W<sub>2</sub>SeS<sub>3</sub> (No. 8) by r2SCAN+rVV10 (remark: doubtful: it includes the strain energy of another functional's geometry) -> ΔH<sub>mix</sub> relative to WS<sub>2</sub> (R3m) and WSe<sub>2</sub> (R3m) 2.330 meV per atom